First-principles data

At the rev-vdW-DF2//PBE0-D3(BJ) level, the gas-phase reaction Ti(N(CH3)2)2Cl2 → Ti(N(CH3)2)Cl2 + N(CH3)2 (remark: not checked against measurements) shows an enthalpy of reaction at 298 K of 331.6 kJ mol⁻¹.
At the r²SCAN-D4//PBE0-D3(BJ) level, the gas-phase reaction Sn(OMe)2 → SnH(OMe) + HCHO (remark: not checked against measurements) shows an enthalpy of reaction at 298 K of 184.6 kJ mol⁻¹.
At the optB88-vdW//PBE0-D3(BJ) level, the gas-phase reaction Al(CH3CH(CH2)CH3)2(EtCp) → Al(CH3CH(CH2)CH3)(EtCp) + CH3CH(CH2)CH3 (remark: not checked against measurements) shows an enthalpy of reaction at 298 K of 290.7 kJ mol⁻¹.
At the ωB97M(2)//PBE0-D3(BJ) level, the gas-phase reaction GeMe3(OiPr) → GeMe3(OH) + propene (remark: not checked against measurements) shows an enthalpy of reaction at 298 K of 63.6 kJ mol⁻¹.
At the ωB97M-V//PBE0-D3(BJ) level, the gas-phase reaction Zn(NMe2)2 + NH3 → Zn(NH2)(NMe2) + HNMe2 (remark: not checked against measurements) shows an enthalpy of reaction at 298 K of -8.7 kJ mol⁻¹, a Δ$_r$G (298 K, 1 bar) of -18 kJ mol⁻¹, a Δ$_r$G (500 K, 1 bar) of -27 kJ mol⁻¹ and a Δ$_r$G (700 K, 1 bar) of -36 kJ mol⁻¹.
According to ωB97M-V//ωB97X-D3(BJ), the gas-phase reaction Ru(EtCp)(dmpd) + Si(OH)4 → Ru(OSi(OH)3)(EtCp) + Hdmpd (second reactant: a molecular model of a silanol, in a model with no Si-H; surface modeled: silica; Hdmpd: 2,4-dimethyl-1,3-pentadiene, dmpd: 2,4-dimethylpentadienyl) (remark: not checked against measurements; the new group bends back onto the metal, which a surface may not allow) has a ΔH$_{rxn}$ at 298 K of 142.0 kJ mol⁻¹, a Gibbs free energy change for the reaction at 100 °C and 1 bar of 125.2 kJ mol⁻¹, a Gibbs free energy change for the reaction at 200 °C and 1 bar of 121.8 kJ mol⁻¹, a Gibbs free energy change for the reaction at 300 °C and 1 bar of 118.6 kJ mol⁻¹ and a Gibbs free energy change for the reaction at 400 °C and 1 bar of 115.7 kJ mol⁻¹.
According to ωB97M-V//PBE0-D3(BJ), the gas-phase reaction Ti(NiPr2)(OMe)3 → Ti(NHiPr)(OMe)3 + propene (remark: not checked against measurements) has an enthalpy of reaction at 298 K of 72.0 kJ mol⁻¹, a Δ$_r$G (298 K, 1 bar) of 17 kJ mol⁻¹, a Δ$_r$G (500 K, 1 bar) of -22 kJ mol⁻¹ and a Δ$_r$G (700 K, 1 bar) of -61 kJ mol⁻¹.
At the PW6B95-D3(BJ)//ωB97X-D3(BJ) level, the homogeneous gas-phase protolytic reaction between Rh(CH$_2$CHCH$_2$)(CO)$_2$ and CH$_3$OH producing Rh(CH$_3$O)(CO)$_2$ and CH$_3$CHCH$_2$ (remark: the same calculation in ωB97M-V missed its lab check on transition metals' reaction enthalpies) shows a ΔH$_{rxn}$ at 298 K of 105.4 kJ mol⁻¹.
At the CCSD(T)//PBE0-D3(BJ) level, the gas-phase reaction SiH2(NHtBu)2 + NH3 → SiH(NH2)(NHtBu)2 + H2 shows an enthalpy of reaction at 298 K of -57.4 kJ mol⁻¹.
According to ωB97M(2)//PBE0-D3(BJ), the gas-phase reaction Ga(OMe)3 + HF → GaF(OMe)2 + MeOH (remark: not checked against measurements) has an enthalpy of reaction at 298 K of -26.2 kJ mol⁻¹.
According to RPBE//PBE0-D3(BJ), the gas-phase reaction CH3C(CH3)O → CH3C(CH2)O + H (remark: not checked against measurements) has an enthalpy of reaction at 298 K of 374.2 kJ mol⁻¹.
According to PW6B95-D3(BJ)//ωB97X-D3(BJ), the gas-phase abstraction Al(CH3CH(CH3)O)(CH3)2 + CH3 → Al(CH3CH(CH3)O)(CH2)(CH3) + CH4 has a ΔH$_{rxn}$ at 298 K of -26.6 kJ mol⁻¹.
At the CCSD(T)//PBE0-D3(BJ) level, the gas-phase reaction SiH3(NEt2) + H2O → SiH3(OH) + HNEt2 (remark: not checked against measurements) shows an enthalpy of reaction at 298 K of -40.8 kJ mol⁻¹.
At the r²SCAN-D4//PBE0-D3(BJ) level, the gas-phase reaction CF3CHCHC(CF3)O → CF2CHCHC(CF3)O + F (remark: not checked against measurements) shows an enthalpy of reaction at 298 K of 409.6 kJ mol⁻¹.
According to CCSD(T)//PBE0-D3(BJ), the gas-phase reaction Be(OMe)2 → BeH(OMe) + HCHO (remark: not checked against measurements) has an enthalpy of reaction at 298 K of 219.2 kJ mol⁻¹.
At the ωB97M-V//PBE0-D3(BJ) in PySCF level, the gas-phase reaction Al(EtCp)(CH3)2 → Al(cyclo[C(CH2CH2)CHCHCHCH])(CH3) + CH4 (remark: not checked against measurements) shows an enthalpy of reaction at 298 K of 61.0 kJ mol⁻¹.
At the PBE0-D3(BJ)//ωB97X-D3(BJ) level, the exchange reaction Ga(C$_2$H$_5$)$_3$(g) + AlH$_3$(g) → GaH(C$_2$H$_5$)$_2$(g) + AlH$_2$(C$_2$H$_5$)(g) (remark: not checked against measurements) shows a ΔH$_{rxn}$ at 298 K of -10.0 kJ mol⁻¹.
At the RPBE//PBE0-D3(BJ) level, the gas-phase reaction CH3C(CH2)NC(CH3)NCCH2 → CH3C(CH2)NCCH2 + CH2CNH (remark: not checked against measurements) shows an enthalpy of reaction at 298 K of 82.9 kJ mol⁻¹.
At the CCSD(T)//PBE0-D3(BJ) level, the gas-phase reaction ZrCl3(NMe2) → ZrHCl3 + MeN=CH2 (remark: not checked against measurements) shows an enthalpy of reaction at 298 K of 233.4 kJ mol⁻¹.
At the PW6B95-D3(BJ)//ωB97X-D3(BJ) level, the gas-phase abstraction reaction of H atoms with Ga(C$_2$H$_5$)$_3$ to give Ga(C$_2$H$_4$)(C$_2$H$_5$)$_2$ and H$_2$ shows a ΔH$_{rxn}$ at 298 K of -69.0 kJ mol⁻¹.
According to PBE0-D3(BJ)//ωB97X-D3(BJ), the exchange reaction Rh(CH$_2$CHCH$_2$)$_3$(g) + AlI$_3$(g) → Rh(CH$_2$CHCH$_2$)$_2$I(g) + Al(CH$_2$CHCH$_2$)I$_2$(g) (remark: not checked against measurements) has a ΔH$_{rxn}$ at 298 K of 39.5 kJ mol⁻¹.
At the ωB97M-V//ωB97X-D3(BJ) level, the gas-phase reaction SiCl3(CH2CH2CH3) + Si(O)(OSiH3)3 → SiCl3(CH2CHCH3) + Si(OH)(OSiH3)3 (second reactant: a molecular model of a non-bridging oxygen, which is an Si-O radical; surface modeled: silica) (remark: not checked against measurements) shows a ΔH$_{rxn}$ at 298 K of -104.1 kJ mol⁻¹, a Gibbs free energy change for the reaction at 100 °C and 1 bar of -111.2 kJ mol⁻¹, a Gibbs free energy change for the reaction at 200 °C and 1 bar of -113.6 kJ mol⁻¹, a Gibbs free energy change for the reaction at 300 °C and 1 bar of -116.2 kJ mol⁻¹ and a Gibbs free energy change for the reaction at 400 °C and 1 bar of -119.0 kJ mol⁻¹.
At the ωB97M-V//PBE0-D3(BJ) level, the gas-phase reaction Hf(OtBu)4 + H2S → Hf(OtBu)3(SH) + tBuOH (remark: not checked against measurements) shows an enthalpy of reaction at 298 K of 37.5 kJ mol⁻¹, a Δ$_r$G (298 K, 1 bar) of 34 kJ mol⁻¹, a Δ$_r$G (500 K, 1 bar) of 30 kJ mol⁻¹ and a Δ$_r$G (700 K, 1 bar) of 25 kJ mol⁻¹.
According to r²SCAN-D4//ωB97X-D3(BJ), the gas-phase reaction Ti(N(CH3)2)4 + cyclo[NHSiH2NHSiH2] → Ti(cyclo[NSiH2NHSiH2])(N(CH3)2)3 + HN(CH3)2 (second reactant: a molecular model of a silazane ring of two Si; surface modeled: silicon nitride) (remark: not checked against measurements; a structure keeps a stray imaginary mode) has a ΔH$_{rxn}$ at 298 K of -24.3 kJ mol⁻¹.